| Formula | Space group | System | Functional | Remark | Result |
|---|---|---|---|---|---|
| Ta2CoSi2 | C2/m | (31-1) surface | DFT (r2SCAN) | on (31−1), next to Ta | energy barrier for H2O dissociation from the molecularly adsorbed state (r²SCAN) 0.40 eV; EFS(H2O dissociation, adjacent fragments, r²SCAN) -2.44 eV; r²SCAN transition state energy for dissociative chemisorption of H2O -0.567 eV |
| Hg3CdTe4 | P-43m | - | DFT (r2SCAN) | - | B0 40 GPa |
| Ga7Sn8MoF40 | P-1 | - | DFT (r2SCAN) | the magnetic order is undecided | maximum local magnetic moment 1.70 μ_B; μ_0M_s 0.04 T; energy change from FM to the most stable non-FM ordering 0.0 meV per magnetic atom |
| Ge1 Pt5 | C2/m | F_i defect | DFT (r2SCAN) | - | volume change on inserting one F atom 18.0 Å³; M_tot(host cell + one F atom) − M_tot(host cell) 0.00 μ_B |
| Cu1 Gd1 O3 | R-3c | - | hybrid DFT (HSE06) | - | calculated minimum direct energy gap 2.38 eV; crystallographic density Dx 8.24 g/cm³; energy relative to competing phases 126 meV/atom |
| Sc3CoGe2 | Pnma | - | DFT (r2SCAN) | - | E_form -0.7 eV/atom |
| clinopyroxene CaZnGe2O6 | - | - | HSEsol | - | E_form -2.1 eV/atom |
| Ba1 Ga1 Ge1 | P63/mmc | - | DFT (r2SCAN) | - | elastic shear modulus 37 GPa; modulus of elasticity in tension 87 GPa |
| Ge2 N3 Na1 | Cmc21 | - | r²SCAN+rVV10 | - | volume per atom 12 A^3/atom |
| B2 Ni5 | C2/c | Al_i defect | DFT (r2SCAN) | - | insertion voltage for a single Al atom -0.43 V; volume change on inserting one Al atom 14.8 Å³; M_tot(host cell + one Al atom) − M_tot(host cell) 0.00 μ_B |
| B3 Hf1 Nb1 | Cmcm | - | DFT-PBEsol | - | net magnetization 0.0 Bohr magnetons per atom |
| silver subfluoride (Ag2F) | P-3m1 | - | rev-vdW-DF2 | - | net magnetization 0.0 Bohr magnetons per atom |
| Br1 Ce1 N1 | P4/nmm | H_i defect | the study of a defect in HSE06 (with r²SCAN's lattice and size correction) | - | donor ionisation energy EC − ED calculated with HSE06 1.20 eV; HSE06-calculated depth ΔE of the deepest defect level from the closer of Ec and Ev 1.20 eV; HSE06 formation energy of H_i⁺ at the VBM (H2 gas reference) -0.78 eV |
| Ca2MnN3 | Cmce | - | DFT (r2SCAN) | - | volume per atom 13 A^3/atom |
| Mg3HfRh4 | P4/mmm | (113) surface | DFT (r2SCAN) | - | E_surf 1.9 J/m² |
| Ba3 O6 Tl2 | I4/mmm | - | r²SCAN+rVV10 | - | net magnetization 0.0 Bohr magnetons per atom |